DFT results

| Crystal | Space group | Case | Functional | Result |
|---|---|---|---|---|
| ordered Sn0.2Ge0.8Se0.6Te0.4 | I4mm, No. 107 | +2% biaxial strain in the (110) plane, other dimensions held | r²SCAN | electron effective mass 0.17 m_0 |
| SrZrTeO6 | P312, No. 149 | - | N12 | Θ_D (elastic) 396.7 K |
| MnAs2Se2 | P-3m1, No. 164 | - | rev-vdW-DF2 | mean atomic volume 20.7 Å3/atom |
| MgCu8 | I4/mmm, No. 139 | - | PET-OMAD-S (machine-learned potential) | B_0 130 GPa |